First-principles data

Calculations on a neutral Sc atom on Al's site in H-covered AlN(000-1) (H on three top atoms in four, 1.00 nm² cell) with RPBE//r2SCAN+rVV10 (remark: r2SCAN+rVV10 missed its lab check) yield a segregation energy from the sixth atomic layer to the second atomic layer (negative if favourable) of -0.03 eV and a segregation energy from the sixth atomic layer to the fourth atomic layer (negative if favourable) of -0.17 eV. Calculations on a neutral In atom on Al's site in AlN (000-1) face covered with adsorbed hydrogen (H on three top atoms in four, 1.00 nm² cell) with r2SCAN+rVV10 (remark: this method missed its lab check) yield a segregation energy from the 6th to the 2nd atomic layer, negative if favorable of -0.19 eV and an energy of the atom in the fourth layer relative to the sixth layer of -0.14 eV.